Simulation summary

Task: estimate the r2SCAN+rVV10 result for restructured a-SiO2 terminated by free OH after adsorption of 5.5 HCl molecules per nm² (1.45 nm² cell) (remark: a rebuilt layer, which a real surface needn't reach; from a provisional projection; one patch of a glass that a learned potential made).
Answer: mean ICOHP for Cl-Si pairs where the added Cl binds to 1 Si -8.35 eV and mean ICOBI per Cl–Si bond, added Cl with 1 Si neighbors 0.93